A (100)-oriented surface of orthorhombic ordered Cd$_{0.8}$Zn$_{0.2}$S (space group Imm2) (thickness t = 8.1 Å) was studied in HSEsol, where its ionization energy equals 6.65 eV.
A (11$\bar{2}$0)-oriented surface of rhombohedral Pb$_{3}$SnS$_{3}$Se (space group R3m) (thickness t = 6.3 Å) was studied in HSE06 hybrid DFT (remark: doubtful: the cell's symmetry or starting geometry may have kept it from a lower structure), where its ionization energy equals 4.64 eV.
A (110)-oriented surface of orthorhombic Cu$_{2}$HgGeS$_{2}$Se$_{2}$ (space group Fmm2) (thickness t = 5.6 Å) was studied in HSE06 hybrid DFT, where its ionization energy equals 6.41 eV.
Within mBEEF, a (11$\bar{2}$0)-oriented surface of trigonal BaSn$_{2}$Te$_{3}$ (space group P$\bar{3}$m1) (thickness t = 9.2 Å) is found to have an ionization energy of 4.26 eV.
A (11$\bar{2}$0)-oriented surface of trigonal CsNaPH (space group P3m1) (thickness t = 10.2 Å) was studied in HSE06 hybrid DFT, where its ionization energy equals 3.19 eV.
Within DFT (PBEsol), a (001)-oriented surface of tetragonal MgBi$_{2}$O$_{6}$ (space group P4$_{2}$/mnm) (thickness t = 14.7 Å) is found to have an ionization energy of 6.67 eV.
Within HSE06 hybrid DFT, a (001)-oriented surface of monoclinic strontium monofluorophosphate (space group P2$_{1}$/c) (thickness t = 3.4 Å) is found to have an ionization energy of 7.65 eV.
The (11-20) surface of CuHfNS (space group R-3m) (7.2 Å film) was studied in HSE12, where its ionization energy equals 6.13 eV.
Within r2SCAN meta-GGA, a (010)-oriented surface of monoclinic TiTaO$_{4}$ (space group P2/c) (thickness t = 11.3 Å) is found to have an ionization energy of 4.23 eV.
Within HSE12, a (11$\bar{2}$0)-oriented surface of rhombohedral ordered In$_{0.8}$Al$_{0.2}$As$_{0.6}$Sb$_{0.4}$ (space group R3m) (thickness t = 4.4 Å) (remark: doubtful: this k-mesh is coarse for a metal) is found to have an ionization energy of 5.61 eV.
Within rVV10, a two-dimensional structure of monoclinic Sb₂SSeTe (space group No. 12) (number of layers: 1) is found to have an ionization energy of 5.33 eV.
Within r2SCAN+D3(BJ), a 2D sheet of monoclinic copper(II) tetracyanidoborate (space group C2/m) (2 ML) is found to have an ionization energy of 9.20 eV.
A sheet of Sb2STe2 (space group R-3m) (2 layers) was studied in TM, where its ionization energy equals 4.78 eV.
A (010)-oriented surface of monoclinic K$_{2}$PbSeTe (space group P2$_{1}$/m) (thickness t = 11.3 Å) was studied in r2SCAN meta-GGA, where its ionization energy equals 4.16 eV.
Within DFT (PBEsol), a (001)-oriented surface of monoclinic ordered Ga$_{0.5}$Al$_{0.5}$Cl$_{2}$ (space group P2$_{1}$/c) (thickness t = 9.4 Å) is found to have an ionization energy of 7.04 eV.
Within r2SCAN+D3(BJ)-ATM, a (100)-oriented surface of tetragonal ordered Mg$_{0.5}$Zn$_{0.5}$O (space group P$\bar{4}$m2) (thickness t = 11.3 Å) is found to have an ionization energy of 5.75 eV.
A (110)-oriented surface of orthorhombic Rb$_{2}$Ni$_{3}$S$_{4}$ (space group Fmmm) (thickness t = 5.0 Å) was studied in WC, where its ionization energy equals 2.58 eV.
Within r2SCAN meta-GGA, a (010)-oriented surface of monoclinic ordered In$_{0.5}$Ga$_{0.5}$As$_{0.5}$Sb$_{0.5}$ (space group Cm) (thickness t = 8.6 Å) is found to have an ionization energy of 4.98 eV.
Within vdW-DF2, the (11-20) surface of InAl3P2Sb2 (space group R3m) (8.4 Å film) is found to have an ionization energy of 5.44 eV.
Within DFT (PBEsol), the (100) surface of Pb2FeTaO6 (space group I4/m) (5.6 Å film) (remark: not the ground state) is found to have an ionization energy of 3.94 eV.
A (100)-oriented surface of tetragonal ordered In$_{0.5}$Al$_{0.5}$S (space group I4/mcm) (thickness t = 3.9 Å) was studied in DFT-LDA, where its ionization energy equals 5.52 eV.
Within HSE06 hybrid DFT, a (100)-oriented surface of monoclinic YAgS$_{2}$ (space group P2/m) (thickness t = 13.0 Å) is found to have an ionization energy of 5.50 eV.
Within HSE06 hybrid DFT, a (100)-oriented surface of orthorhombic Ca$_{2}$CdAs$_{2}$ (space group Cmc2$_{1}$) (thickness t = 8.6 Å) is found to have an ionization energy of 4.32 eV.
The (110) surface of BaSrSi (space group F-43m) (5.5 Å film) was studied in HSE06 hybrid DFT, where its ionization energy equals 2.56 eV.
A (110)-oriented surface of cubic cadmium(II) oxide (space group Pm$\bar{3}$n) (thickness t = 8.8 Å) was studied in N12, where its ionization energy equals 5.41 eV.
A (100)-oriented surface of tetragonal Cs$_{2}$SnBr$_{4}$I$_{2}$ (space group I4/mmm) (thickness t = 4.0 Å) was studied in r2SCAN meta-GGA, where its ionization energy equals 6.47 eV.
Within DFT (PBEsol), a (001)-oriented surface of triclinic KHSe$_{3}$ (space group P$\bar{1}$) (thickness t = 6.3 Å) is found to have an ionization energy of 4.96 eV.
A (001)-oriented surface of monoclinic BaAs$_{2}$P (space group C2/m) (thickness t = 9.0 Å) was studied in DFT (PBEsol), where its ionization energy equals 2.32 eV.
The (10-10) surface of Rb2AuCl (space group R-3m) (5.4 Å film) was studied in optB88-vdW, where its ionization energy equals 4.70 eV.
A sheet of HfPtSe2Te2 (space group Cm) (1 layer) was studied in r2SCAN+D3(BJ) (remark: doubtful), where its ionization energy equals 5.05 eV.
A 2D sheet of rhombohedral Sb$_{2}$S$_{2}$Te (space group R$\bar{3}$m) (1-layer slab) was studied in PBEsol+D3, where its ionization energy equals 5.88 eV.
A (010)-oriented surface of monoclinic CdSnAsSb (space group Cc) (thickness t = 4.5 Å) was studied in HLE16, where its ionization energy equals 6.11 eV.